We ran RPBE//rev-vdW-DF2 on the elementary step Si₂H₆_ad → 2 SiH₃_ad on Rh(111) with a Cl precoverage of 6.0 × 10¹⁴ atoms/cm² (surface cell area 1.01 nm²) (remark: the path may rise further; only an estimate, as no saddle converged; further bonds break past the saddle; the top lies below the separated reactants or products) and found that its energy of the transition state relative to the gas-phase reactant is 0.22 eV.
We ran RPBE//rev-vdW-DF2 on *SiHF₃ → *SiHF₂ + *F over Mo(110) (remark: the path may rise further; it probably has a faster way to split; only an estimate, as no saddle converged; the top lies below the separated reactants or products) and found that its energy of the transition state relative to the gas-phase reactant is 0.14 eV.
When the reaction SiH3Br* → SiH3* + Br* on Si-terminated tetragonal WSi2(112) is calculated with RPBE//rev-vdW-DF2, the energy of the transition state relative to the gas-phase reactant is 0.46 eV.
When the reaction SiCl3N(CH3)2* → SiCl2N(CH3)2* + Cl* on Si-terminated Mo3Si(110) is calculated with RPBE//rev-vdW-DF2, the energy of the transition state relative to the gas-phase reactant is 1.16 eV.
When Ru(acac)3* → Ru(acac)2* + acac* on H-precovered Ru(0001) (7.5 H/nm²) (1.59 nm² cell, acac: acetylacetonate) is calculated with optB88-vdW//rev-vdW-DF2 (remark: the same calculation in rev-vdW-DF2 missed its lab check on clean surfaces' barriers; any barrier to entering the layer is left out; DFT didn't follow the whole path), the energy of the transition state relative to the gas-phase reactant is -2.49 eV.
We ran rev-vdW-DF2 on the reaction AlI* → Al* + I* on Al/Ni-terminated NiAl(110) precovered with 3.2 I per nm² (surface cell area 0.94 nm²) (remark: this method missed its lab check on clean surfaces' barriers; the barrier may be too high, as the path starts above the reactants' lowest state; any barrier to entering the layer is left out; an earlier saddle may be higher) and found that its energy of the transition state relative to the gas-phase reactant is -1.32 eV.
When SiCl₃N(CH₃)₂* decomposition to N(CH₃)₂* + SiCl₃* on an Si-terminated MnP-type RhSi(011) slab with axes labelled so that b < a < c is calculated with RPBE//rev-vdW-DF2 (remark: further bonds break past the saddle), the energy of the transition state relative to the gas-phase reactant is 1.07 eV.
We ran RPBE//rev-vdW-DF2 on the fragmentation of surface-bound SiI₃N(C(CH₃)(NCH₃))(CH₃) into SiI₃ and N,N'-dimethylacetamidinate (Me-amd) adsorbates on IrSi(011) with silicon termination (lattice constants b < a < c) (Me-amd: N,N'-dimethylacetamidinate) (remark: the path may rise further; a lower path, on which other bonds change too, may exist; only an estimate, as no saddle converged; further bonds break past the saddle) and found that its energy of the transition state relative to the gas-phase reactant is 1.27 eV.